DFT results

hexagonal Sc3O (space group P6_322), neutral interstitial nitrogen (N_i), calculated in a cell of 24 atoms by PBEsol -> D(E) averaged from about 0.4 eV below to about 0.4 eV above E_F 1.107 states/eV per atom
rhombohedral Mg2Ni3As (space group R-3m), neutral arsenic antisite on the nickel site (AsNi), 24-atom supercell, elemental reference states by r2SCAN-L (remark: doubtful: it includes the strain energy of another functional's geometry) -> E_f 1.40 eV
tetragonal ordered CaCd0.25Hg0.75Ge (space group I-42m) by r2SCAN -> computed band gap E_g 0.00 eV
orthorhombic Zr4IrPt7Ag4 (space group Immm), mid pair by HSE06 (remark: doubtful: it includes the strain energy of another functional's geometry) -> E_int of the pair (< 0 for attraction) 0.009 eV
monoclinic MgHf2Ni9 (space group C2/m), substitutional iron impurity at the nickel site (FeNi) (site 2 of 3), 1 out of 27 by PBEsol -> length of lattice vector a 8.253 Å, b lattice parameter 4.765 Å, unit-cell edge length c 8.246 Å, average distance from the dopant site to its 6 nearest neighbors 2.423 Å, atomic volume change ΔΩ/Ω_0 0.306 %
triclinic ordered ReS0.5Se0.5Te (space group P-1), two-dimensional structure, 1L by r2SCAN+D3(BJ) -> heat of formation -0.29 eV per atom
tetragonal WIr2Ga (space group P4/mmm), (110)-oriented surface, 4.0 Å slab by HSE06 (remark: doubtful: it includes the strain energy of another functional's geometry) -> surface formation energy 2.80 J/m^2
rhombohedral BeCd3S2Te2 (space group R3m) by HSE12 -> computed band gap E_g 1.26 eV
A15 trichromium silicide, substitutional sodium impurity at the silicon site (NaSi), 1 out of 8 by HSE06 -> substitution energy 7.44 eV
beta-mercury tetraborate, substitutional aluminum impurity at the boron site (AlB) (site 2 of 2), 1 out of 16 by BLYP (remark: doubtful: it includes the strain energy of another functional's geometry) -> substitution energy -0.99 eV
monoclinic Bi2InO4F (space group C2/m), (010)-oriented surface, 5.1 Å slab by HSE06 -> computed minimum direct band gap 2.501 eV
CrTaC2 (space group P4/mmm), (110) surface, 4.3 Å film by HSE06 (remark: doubtful) -> net spin moment 0.69 μB/atom
tetragonal Ba4CaZn (space group P4/mmm), (110)-oriented surface, 8.7 Å slab by vdW-DF2 -> computed band gap E_g 0.00 eV
V3C2 (space group Cmcm), Fe substituting for V (4-fold site), 1 in 18 by vdW-DF3-opt1 -> D(E) averaged from about 0.4 eV below to about 0.4 eV above E_F 0.596 states/eV per atom
calcium metagermanate perovskite (space group Pnma), substitutional selenium impurity at the germanium site (SeGe), 1 out of 8 by HSE06 -> length of lattice vector a 5.328 Å, b lattice parameter 7.489 Å, unit-cell edge length c 5.286 Å, average distance from the dopant site to its 6 nearest neighbors 1.983 Å, atomic volume change ΔΩ/Ω_0 2.109 %
orthorhombic Y5SbBi4 (space group Immm) by HSE12 -> D(E) averaged from about 0.4 eV below to about 0.4 eV above E_F 0.092 states/eV per atom
tetragonal Li2CdSiTe4 (space group I-42m) by rev-vdW-DF2 -> volume 30.4 Å³ per atom
Ba2SiSe4 (space group Ama2), Ga substituting for Si, 1 in 4 by PBEsol -> computed largest E_g near the Fermi energy 2.398 eV, computed occupied-unoccupied gap 0.000 eV
BeGeSb2 (space group I-42d), (110) surface, 8.2 Å film by r2SCAN+D3(BJ) -> surface formation energy 0.91 J/m^2
hexagonal Rh2Al5 (space group P6_3/mmc), substitutional magnesium impurity at the rhodium site (MgRh) (12-fold site), 1 out of 8 by vdW-DF2 -> D(E) averaged from about 0.4 eV below to about 0.4 eV above E_F 0.261 states/eV per atom
rhombohedral V2O3 (vanadium sesquioxide) (space group R-3), (11-20)-oriented surface, 9.5 Å slab by PBEsol -> net spin moment 0.29 μB/atom
rutile germanium dioxide, substitutional tin impurity at the germanium site (SnGe), 1 out of 16 by HSE06 (remark: doubtful: it includes the strain energy of another functional's geometry) -> substitution energy 0.66 eV
monoclinic ordered VPtS1.5Se2.5 (space group Cm), substitutional tellurium impurity at the sulfur site (Te_S) (site 2 of 3), 1 out of 6 by r2SCAN+rVV10 (remark: doubtful: it includes the strain energy of another functional's geometry) -> substitution energy 0.83 eV
tetragonal MnGaGe (space group P4/nmm) by r2SCAN -> D(E) averaged from about 0.4 eV below to about 0.4 eV above E_F 0.403 states/eV per atom, DOS spin polarization near E_F 25.42 %, maximum spin magnetic moment on a single atom 2.551 Bohr magnetons [observed: ordered moment = 1.66 μB (Cu2Sb type, for Mn, M(I) site)]
La2Cu3Ga (space group Fmmm), Pd substituting for Cu (site 2 of 2), 5.56% Pd by r2SCAN -> D(E) averaged from about 0.4 eV below to about 0.4 eV above E_F 0.761 states/eV per atom
SrAgAuSiTe3Se (space group P1) by PBEsol (remark: doubtful: two programs disagree under PBEsol) -> CBM effective mass 0.92 m0
orthorhombic ZrOTe (space group Cmc2_1) by MS-PBEl -> D(E) averaged from about 0.4 eV below to about 0.4 eV above E_F 0.232 states/eV per atom
YMnPdSi2, (100)-oriented slab, thickness ≈ 8 Å, Fe substituted for the outermost Mn by HSE06 -> net spin moment 0.72 μB/atom
orthorhombic ordered BaMg0.25Zn0.75Ge (space group Imm2) by HSEsol -> computed band gap E_g 0.00 eV
hexagonal SrRh4Ga6 (space group P-6m2), neutral gallium vacancy (VGa) (5-fold site), 33-atom supercell, elemental reference states by r2SCAN -> E_f 2.26 eV
tetragonal CsRu2As2 (space group I4/mmm), (101)-oriented surface, 11.6 Å slab by r2SCAN+D3(BJ)-ATM -> D(E) averaged from about 0.2 eV below to about 0.2 eV above E_F 0.691 states/eV per atom
tetragonal RbAlF2Cl2 (space group P4/mmm) by PBEsol -> arithmetic mean of the Voigt and Reuss shear moduli 35.22 GPa, modulus of elasticity (Hill average) 87.19 GPa, elastic modulus C11 129.5 GPa, elastic modulus C12 21.03 GPa, elastic modulus C13 30.52 GPa, elastic modulus C33 82.67 GPa